Compound	Case	Method	Remark	Mean bond length of O bound to 4 cations (at the surface) [Å]	Mean Bader charge of O bound to 4 cations (at the surface) [e]
a free-standing (110) film of 12 cation layers cut from tetragonal (P42/nmc) HfO2	indexed on a 3.6 × 3.6 × 5.2 Å cell, bare	r²SCAN+rVV10	not checked against measurements; it may have no barrier to the lower form; only metastable	2.23	-1.35